When BiPt₂La₄ (#63) is calculated with DFT-r2SCAN, the La 5d electron count per atom (filled states) is 2.0, the La 5d-band center vs. EF (occupied states) is -2.26 eV, the La 4f electron count per atom (filled states) is 0.2, the La 4f-band center vs. EF (occupied states) is -2.26 eV, the Pt 5d electron count per atom (filled states) is 8.9 and the Pt 5d-band center vs. EF (occupied states) is -3.78 eV. When YScCmSbO₇ (#74) is calculated with DFT-r2SCAN, the Y 4d electron count per atom (filled states) is 1.1, the occupied Y 4d band centre relative to the VBM is -3.66 eV, the Sc 3d electron count per atom (filled states) is 1.1, the occupied Sc 3d band centre relative to the VBM is -3.22 eV, the number of electrons in occupied 6d states per curium atom is 1.1 and the ε_6d − E_VBM (Cm, occupied states) is -3.43 eV. When LaAuCd2 (Cmcm) is calculated with DFT-r2SCAN, the Cd 4d electron count per atom (filled states) is 9.9 and the Cd 4d-band center vs. EF (occupied states) is -9.19 eV. When HfMnBr₆ (#163) is calculated with r2SCAN+U+rVV10, the Mn 3d electron count per atom (filled states) is 5.2, the occupied Mn 3d band centre relative to the VBM is -3.05 eV, the Hf 5d electron count per atom (filled states) is 2.5, the Br 4p electron count per atom (filled states) is 5.4 and the occupied Br 4p band centre relative to the VBM is -1.95 eV.